Simulation summary

Within r2SCAN+rVV10, a surface Si atom (bonded to 2 O and C, and to Cl of the adsorbate; 1.9 Å below the adsorbate-free surface's top heavy atom) beside reacted atomic Cl (bonded to the surface, from which CH3 came loose) on amorphous SiO2 bearing 4.1 silicon-bound CH3 groups per square nanometer (coverage 0.69 per nm²) (remark: one small patch, and a learned potential made the glass; other products may be lower) is found to have a shortest bond length Si-O of 1.62 Å, a longest bond length Si-O of 1.63 Å, a bond length Si-C of 1.83 Å and a bond length Si-Cl (to the adsorbate) of 2.05 Å.
the electron-induced dipolar dissociation of gaseous WOI into I⁻ and WO⁺ was studied in B2GP-PLYP-D3(BJ)//ωB97X-D3(BJ) (remark: not checked against measurements), where its thermochemical threshold energy at 0 K equals 8.15 eV.
Within RPBE//r2SCAN+rVV10, the reaction Ga(acac)* + F* + Sn(acac)2(g) → Ga(acac)2* + SnF(acac)(g) at a top Ga atom (originally bonded to 5 F) on non-crystalline GaF3 (1.39 nm² cell) (remark: not checked against measurements; a state may be metastable; one site of one small amorphous model) is found to have a reaction energy of the ligand's uptake of 0.59 eV.
Within transition-state theory on optB88-vdW//r2SCAN+rVV10, bis(tert-butylimido)bis(dimethylamido)molybdenum adsorbed on a full inhibitor layer of acetic acid (bound by AcOH → C2H3O2* + ½ H2; 5.6 per nm²) on clean TiN(100) (1.78 nm² cell) (remark: not checked against measurements; its electronic state is in doubt; with estimated vibrations) is found to have a log10 of the rate constant of molecular desorption in s⁻¹ (150 °C) of 11.2 and a log10 of the rate constant of molecular desorption in s⁻¹ (250 °C) of 12.9.